First-principles data

When Sn2WMoS8 in P3m1 is calculated with r2SCAN+rVV10, the heat of formation is -0.53 eV/atom.